Simulation summary

According to PBEsol, the band of the O-H stretch of weakly hydrogen-bonded OH bonded to Si (the higher in wavenumber of 2 such; 2 modes per cell) at the reacting site before the step O-H* + Hf(MeCp)2Me(OMe) → O-Hf(MeCp)2Me* + MeOH on α-cristobalite SiO2(101) with 4.9 single silanols per nm² (1.6 nm² cell) (remark: not checked against measurements; rough, from few k-points) has an IR intensity per cell summed over both in-plane directions of 810 km/mol.
At the r2SCAN ΔSCF on r2SCAN+rVV10 geometries level, a Hf atom (bonded to 4 Cl, and to 2 O of the surface) of intact adsorbed HfCl4 on hydroxylated (-111) surface of monoclinic HfO2 (2.3 terminal OH/nm², 2.3 bridging OH/nm², 2.3 H2O/nm²) (surface coverage 0.76 nm⁻²) (remark: its lab check passed, but had no case like this; a bond of the surface opens; less sure for a transition metal in a compound) shows a Hf 4f7/2 CLS relative to the substrate component of 1.11 eV, an initial-state component of the Hf 4f7/2 binding energy shift with respect to the substrate line of 1.00 eV and a core-hole screening contribution to the Hf 4f7/2 BE shift relative to the substrate signal of 0.11 eV.
At the rev-vdW-DF2 level, an ordered monolayer of the carboxylic acid C13H10O2 (R-COOH → RCOO* + ½ H2, R = biphenyl-4-yl) on clean Ta(110) (packing density 5.21 molecules/nm², 2 per supercell) (remark: this kind of calculation missed its lab check; a carboxylate has bent over, and binds through its carbon too) shows a monolayer thickness (top atom of the uncoated surface to top atom of the molecules, excluding H) of 10.5 Å.
At the r2SCAN level, Sn diffusion via vacancies in TiSi2 (titanium silicide) [Cmcm] (Si-site substitution plus Si vacancy, a < c < b cell convention, element-rich limits at the elemental phases or spontaneous vacancy onset, ignoring other compounds) (remark: this method missed its lab check; diffusion in real samples may be far faster) shows an activation energy of diffusion with equilibrium vacancies, Ti-rich of 0.62 eV and an activation energy of diffusion with equilibrium vacancies, Si-rich of 1.33 eV.
At the LAK on r2SCAN geometries level, an O atom (bonded to 3 Ga; 1.75 Å from the defect) at interstitial H (charge -1; as a hydroxyl; nearest metals Ga at 2.2 Å, Ga at 2.3 Å, Ga at 2.3 Å, Ga at 2.6 Å and Ga at 2.7 Å) in amorphous In-Ga mixed oxide with a molar In-to-Ga ratio of 1:5 (remark: such values missed their lab check; a learned potential made the glass; metals trap two of the electrons, and in HSE06 such forms are almost never as stable as charge +1; includes a lasting rearrangement of the glass) shows a C_Q(¹⁷O) of 4.21 MHz.
At the rev-vdW-DF2 level, the band of the antisymmetric C-H stretch of CH3 bonded to Al (2 modes per cell) at the reacting site before the step Cl* + AlMe2* → AlMe2Cl (earlier: AlMe2Cl monomer dissociates at its bond to Cl) on clean Rh(111) (in-plane cell area of 1.0 nm²) (remark: such values missed their lab check in r2SCAN+rVV10) shows an intensity-weighted band centre (harmonic) of 3018 1/cm.
At the DD-RSH-CAM level, a Ru substitutional on Ge (RuGe) in ordered GeSe0.25S0.75 [P-1] (ordered alloy, Wyckoff position 2i, coordinated by 3 S at an average distance of 2.44 Å) (remark: a charge may not be stable) shows a PL FWHM (300 K, hole capture, initial charge -1) of 0.37 eV.
According to PBE0-D3(BJ)/SMD//B3LYP-D4, Si-C scission of SiF3-C2H5 by F⁻ in water, modelling a low-k film before or after plasma exposure (with 3 extra explicit water molecules and 1 M etchant, via an associative route other than the lowest route identified) (remark: this method missed its lab check) has a Gibbs energy of activation at 25 °C taken as the largest increase from the reactants or any preceding minimum of 138.5 kJ/mol.
According to RPBE, an isolated C adatom on Fe(100) (remark: not checked against measurements) has an adsorption energy relative to the free atom (negative = bound) of -7.806 eV.
According to HSE06, interstitial Pd (Pd_i) in zircon-type HfSiO4 (chemical potentials referenced to the elemental phases) (remark: a lower state may be missing; a hybrid suits this metal reservoir poorly; not checked against measurements) has a charge-state 0 formation energy (E_F at the VB maximum) of 5.35 eV, a charge-state -2 formation energy (E_F at the VB maximum) of 16.71 eV and a charge-state -4 formation energy (E_F at the VB maximum) of 30.30 eV.
According to r2SCAN with a full core hole, an O atom (neighbours Zn at 1.86 Å (which has 5 O), Ga at 1.88 Å (5 O), Zn at 1.94 Å (5 O)) in amorphous Ga-Zn mixed oxide with a molar Ga-to-Zn ratio of 1:1 (quenched, defect-free, sample ID 8, 1 eV broadening applied, energy calibrant: measured ZnO peak) (remark: not checked against measurements; a learned potential made the glass) has a σ_peak (O K-edge absorption, 1st of 2 peaks) of 1.10 Mb and an O K-edge XAS peak cross-section (peak 2 of 2) of 0.45 Mb.
According to DD-r2SCAN, an Al–Li defect pair (AlZn–LiZn) in wurtzite ZnO [P6_3mc] (lowest formation energy configuration for each q) (remark: not checked against measurements) has a minimum principal component of the elastic dipole tensor for q = 0 (positive = expansive) of -6.9 eV, an intermediate eigenvalue of the elastic dipole tensor in charge state 0 (positive for lattice expansion) of -6.5 eV and a largest principal value of the elastic dipole tensor in charge state 0 (positive for lattice expansion) of -6.2 eV.